Computed values

| Formula | Space group | Theory | Remark | Result |
|---|---|---|---|---|
| ZnSn2Cl6 | No. 146 | r²SCAN+rVV10 | with a line 85% as strong at 144 cm⁻¹ | wavenumber of the strongest IR band 179 cm^-1 |
| AgBS3 | No. 14 | DFT (r2SCAN) | - | wavenumber of the strongest IR band 591 cm^-1; integrated intensity of the strongest infrared band 376 km/mol per formula unit; total IR intensity per unit volume 8.91 km/mol per Å³; ratio of strongest-line to total infrared intensity (I_max/I_tot) 43 %; frequency of the highest optical mode at q = 0 neglecting LO–TO splitting 745 cm^-1 |